Q: What does r2SCAN give for a Zn atom (bonded to 4 O; 2.40 Å from the defect) at interstitial H (charge +1; as a hydroxyl; nearest metals Zn at 2.4 Å, Zn at 2.4 Å, Zn at 2.7 Å, In at 2.8 Å and Ga at 2.9 Å) in low-density non-crystalline InGaZnO4 (mass density 5.24 g/cm³) (remark: not checked against measurements; a learned potential made the glass; includes a lasting rearrangement of the glass; without the cell's charged background, about 0.2 eV higher per unit of positive charge; with the core hole its sign may differ)?
A: The initial-state Zn 1s binding-energy shift (relative to its element's mean in the defect-free film) is -0.23 eV and the initial-state Zn 1s binding-energy shift (relative to the same atom without the defect) is 0.07 eV.

Q: What does HISS give for Nb(Hf)–Si(Hf) in monoclinic HfO2 in P21/c (spin-polarized, total moment 1 μB at charge state 0 and 2 μB at charge state -1, not the lowest-energy structure but a metastable one at charge state 0) (remark: the host also self-traps holes; such values missed their lab check)?
A: The vertical emission energy if radiative (hole capture at charge -1) is 3.87 eV and the vertical photoionization energy (hole release from charge 0) is 5.83 eV.

Q: What does PW6B95-D3(BJ)//ωB97X-D3(BJ) give for the gas-phase protolysis Ru(CH3)Cp(CO)2 + HI → Ru(CH3)I(CO)2 + CpH (remark: the same calculation in ωB97M-V missed its lab check on transition metals' reaction enthalpies)?
A: The reaction enthalpy at 298 K is 95.3 kJ/mol.

Task: estimate the r2SCAN+rVV10 result for a slab model of the monoclinic Hf0.5Zr0.5O2 (101) surface (P21/c, free-standing, 3 cation layers) (plane-by-plane Hf/Zr ordering, uncovered surfaces) (remark: not checked against measurements; the film left that phase as it relaxed, and what it became depends on the search).
Answer: excess stress per face along the cell's 5.21 Å edge (positive if tensile) 1.82 N/m, excess stress per face perpendicular to the cell's 5.21 Å edge (positive if tensile) 1.76 N/m and magnitude of the shear excess stress per face along the cell's 5.21 Å edge 4.39 N/m

Task: estimate the ωB97X-D3(BJ) result for the gas-phase conversion of IrF6 to Ir(CH3CH2O)F5 via protonolysis by CH3CH2OH with release of HF.
Answer: Ir-F distance (reacting bond in the first reactant) 1.83 Å, Ir-F Mayer bond order (reacting bond in the first reactant) 0.96, Hirshfeld charge on the Ir in the first reactant 0.87 e, H-O distance (reacting bond in the second reactant) 0.96 Å and H-O Mayer bond order (reacting bond in the second reactant) 0.98

Q: What does HSE06 give for Ca(Ba) in tetragonal BaTiO3 (atoms exchanged with reservoirs of the pure elements) (remark: the perfect host is probably unstable at 0 K; not checked against measurements)?
A: The formation energy with Fermi level in mid gap is 0.18 eV, the most stable charge with Fermi level in mid gap is 0.00 e, the formation energy with Fermi level at valence band top (charge +2) is -1.03 eV and the formation energy with Fermi level at valence band top (charge 0) is 0.18 eV.

Task: estimate the PBEsol result for a 2-atom Zn cluster on bare θ-TaN(0001), ending in Ta (lowest flat-lying form).
Answer: shortest Zn-Zn distance within the cluster 2.83 Å, shortest distance to a surface Ta atom 2.62 Å, net Bader charge on the cluster -0.41 e, net Hirshfeld spin moment on the cluster 0.0 μB and adhesion energy against the free cluster frozen in this shape (positive if bound) 3.96 eV

Task: estimate the HSE06 ΔSCF result for a Si atom (bonded to 4 Si at 2.39 to 2.56 Å; 1.9 Å from the defect's centre; 3.5 Å into the Si from the interface) at a Si vacancy with added H (charge +1; 3.1 Å into the Si from the interface) in a stack of SiO2 on (001) silicon (model 3) (remark: atoms' shifts narrowly missed their lab check; one small model of the interface; atoms move off their sites; the frozen core made Si's shifts 12% too large in test molecules).
Answer: core-level Si 2p binding-energy shift (relative to the same atom without the defect) 0.63 eV